Ca6CoPdTi2O12 in R32 by LDA (remark: doubtful: a missing or small moment may come from starting with too little spin, or none) => electronic DOS in a window of about ±0.4 eV centered on the Fermi energy 0.406 states/eV per atom, spin polarization near EF -32.62 %, maximum local spin moment 2.528 Bohr magnetons